Computed values

Formula; Space group; Case; Method; Remark; Result
In2Se3; #9; valence-band holes; HSE06 + SOC; -; "thermopower at 600 K for a doping level of 1e+18 cm⁻³ 605 μV/K; thermopower at 600 K for a doping level of 1e+19 cm⁻³ 409 μV/K; thermopower at 600 K for a doping level of 1e+20 cm⁻³ 226 μV/K; thermopower at 600 K for a doping level of 1e+21 cm⁻³ 91 μV/K"
Cd2Sn2SbP3; C2; electrons; r²SCAN + SOC; The undoped crystal's own electrons and holes change the coefficient by 10 μV/K or more up to 10¹⁸ per cm³ at 900 K, and the second set's often at heavier doping and lower temperature too. Those values hang on the gap, and on giving electrons and holes the same relaxation time. r2SCAN usually makes a gap too narrow. HSE06 gives these bands a gap of 0.79 eV; "(S²σ/τ)_max at room temperature 1.1 ×10¹⁰ W/(m K² s); (S²σ/τ)_max at T = 600 K 5.5 ×10¹⁰ W/(m K² s); (S²σ/τ)_max at T = 900 K 16 ×10¹⁰ W/(m K² s)"